r²SCAN+rVV10 run on amorphous HfO2 with a surface OH density of 6.7 nm⁻², C atom (in C6H16HfN2; bonded to 3 H and N; one of 2 alike) of the adsorbed product of the step O-H* + O-Hf(NEtMe)3* → (O)2Hf(NEtMe)2* + HNEtMe (earlier: Hf(NEtMe)4 binds at O-H and loses NEtMe as HNEtMe), θ = 0.84 nm⁻² (remark: one small patch, and a learned potential made the glass; the product may have lower forms) finished: shortest bond length C-H = 1.09 Å, longest bond length C-H = 1.11 Å, bond length C-N = 1.44 Å, height above the adsorbate-free surface's top heavy atom = 2.0 Å
r²SCAN+rVV10 run on α-cristobalite SiO2(101) with 4.9 single silanols per nm², C atom (bonded to 3 H and C; one of 6 alike) of intact adsorbed Al(iPr)3, coverage 0.61 per nm² finished: shortest bond length C-H = 1.09 Å, longest bond length C-H = 1.10 Å, bond length C-C = 1.53 Å, height above the adsorbate-free surface's top heavy atom = 1.2 Å